Simulation summary

Q: What does r2SCAN+rVV10 give for orthorhombic YGeTe4 (Cmc21, no. 36)?
A: The worst-axis resistivity scaling figure of merit ρ0 × λ is 323 ×10⁻¹⁶ Ω m².

Q: What does r2SCAN+rVV10 give for rhombohedral Na2TlRhCl6 (R3, no. 146)?
A: The effective mass of conduction electrons within the a–b plane is 1.4 m₀ and the me* along c is 1.8 m₀.

Task: estimate the DFT-r2SCAN result for triclinic BaCu(SeO4)2 (P-1, no. 2).
Answer: electron effective mass in a direction tilted 10 degrees from the a axis 21 m₀

Q: What does DFT-r2SCAN give for cubic RhIrP (F-43m, no. 216)?
A: The Rh 4d partial density of states at the Fermi level per eV per Rh atom is 0.28, the Ir 5d partial density of states at the Fermi level per eV per Ir atom is 0.31 and the P 3p partial density of states at the Fermi level per eV per P atom is 0.11.

Task: estimate the r2SCAN+rVV10 result for rhombohedral K3CeBi3Se8 (R-3m, no. 166).
Answer: hydrostatic pressure coefficient of the energy gap -13.9 meV/GPa, calculated volume deformation potential of the band gap aV 0.44 eV, calculated logarithmic volume derivative of the minimum direct bandgap 0.43 eV and bulk modulus 31.5 GPa

Task: estimate the r2SCAN+rVV10 result for cubic BaCaAuSb (F-43m, no. 216).
Answer: hydrostatic pressure coefficient of the energy gap -25.4 meV/GPa, calculated volume deformation potential of the band gap aV 1.08 eV, calculated logarithmic volume derivative of the minimum direct bandgap 1.32 eV and bulk modulus 42.5 GPa

Q: What does DFT-r2SCAN give for La3MoC3 (Cmcm)?
A: The interband part of Im ε(ω) at a photon energy of 3 eV is 11 and the interband part of Im ε(ω) at a photon energy of 5 eV is 6.8.

Q: What does DFT-r2SCAN give for tetragonal MgZrMo (P4/nmm, no. 129)?
A: The interband part of Im ε(ω) at a photon energy of 0.5 eV is 71, the interband part of Im ε(ω) at a photon energy of 0.75 eV is 51, the interband part of Im ε(ω) at a photon energy of 1 eV is 48, the interband part of Im ε(ω) at a photon energy of 1.25 eV is 43, the interband part of Im ε(ω) at a photon energy of 1.5 eV is 26 and the interband part of Im ε(ω) at a photon energy of 2 eV is 23.